First-principles data

When HCOO on CO-precovered Ir(111) (7.8 CO/nm²) (surface cell area 1.03 nm²) is calculated with rev-vdW-DF2, the shortest bond from adsorbate O to surface Ir is 2.12 Å, the O-C bond length within the adsorbate is 1.27 Å and the C-H bond length within the adsorbate is 1.10 Å.